Calculated properties

PtNi$_{5}$ (space group Cmmm), with the lattice vectors of CoNi$_{5}$
functional: PBEsol+DMFT
theoretical E$_{g}$: 0.00 eV

CoBiTe (space group Pmn2$_{1}$)
functional: SevenNet-0 (machine-learned potential)
remark: doubtful: it relaxed to a cell whose proportions differ from the given one's by over 8%; without LO-TO splitting
maximum zone-center phonon frequency (no LO-TO splitting): 193 cm-1

Pd5Sn (space group C2/m), +3% biaxial strain in the (010) plane
functional: HSE06
V/N: 15.8 A^3/atom

Hf$_{2}$ZnAl$_{3}$ (space group R-3m)
functional: r²SCAN
calculated density: 8.304 g/cm^3
average distance from each atom to its closest neighbor: 2.743 Å
a: 5.259 Å
cell length c: 12.61 Å
average distance from the Hf site to its 16 nearest neighbors: 3.095 Å

monoclinic ordered AgAlS₀.₅Te₀.₅Se (space group C2), (001) plane strained biaxially by -0.5%
functional: B1WC
theoretical E$_{g}$: 2.24 eV

cubic antiperovskite Ca$_{3}$NSb, at 4.5 GPa
functional: GGA-PBEsol
lowest optical-branch frequency at the BZ center (negative for an imaginary mode): 119.5 cm-1
directionally averaged lattice thermal conductivity κ$_{L}$ at 300 K: 8.201 W m⁻¹ K⁻¹
direction-averaged lattice contribution to the thermal conductivity at 300 K with every element isotopically pure: 8.402 W m⁻¹ K⁻¹

Ti$_{4}$Pt$_{4}$GeSi$_{3}$ (space group I-42m)
functional: HSE06
remark: doubtful: it includes the strain energy of another functional's geometry
E$_{form}$: -1.10 eV/atom

HgGaI$_{4}$ (space group P-1)
functional: vdW-DF3-opt1
E$_{form}$: -0.70 eV/atom

Sr$_{6}$Te$_{4}$SSe (space group C2/m)
functional: GGA-PBEsol
bulk elastic modulus: 39 GPa

Mg$_{2}$RuH$_{6}$ (space group Fm-3m)
functional: GGA-PBEsol
remark: without LO-TO splitting
maximum zone-center phonon frequency (no LO-TO splitting): 1989 cm-1

Pb$_{3}$Hg$_{5}$S$_{6}$Se$_{2}$ (space group P3m1)
functional: PBEsol+D3(BJ)
DOS near E$_{F}$ (about ±0.4 eV): 0.154 states/eV per atom

4H-Ag (space group P63/mmc), -1.2% uniaxial strain along [11-20]
functional: WC
DOS near E$_{F}$ (about ±0.2 eV): 0.279 states/eV per atom
average band velocity magnitude at E$_{F}$: 13.47 10⁵ m/s

Mn2Ni3Cu (space group P4/mmm)
functional: LDA
remark: doubtful: it includes the strain energy of another functional's geometry
E$_{form}$: 0.00 eV/atom

MgLaNO (space group P4/mmm)
functional: vdW-DF3-opt1
lowest optical-branch frequency at the BZ center (negative for an imaginary mode): -235.3 cm-1

1T-hafnium diselenide (space group P-3m1), +0.5% axial strain in the [0001] direction
functional: HSE06+D3(BJ)
theoretical E$_{g}$: 1.15 eV
lab value: unstrained HfSe2 (P-3m1): band gap = 1.1 eV

YLu$_{3}$Zn$_{2}$In$_{2}$ (space group P-4m2)
functional: GGA-PBEsol
calculated density: 8.957 g/cm^3
average distance from each atom to its closest neighbor: 3.070 Å
a: 5.035 Å
cell length c: 7.123 Å
mean separation ⟨d⟩ between yttrium and its 8 closest neighbors: 3.107 Å
mean separation ⟨d⟩ between lutetium and its 8 closest neighbors: 3.076 Å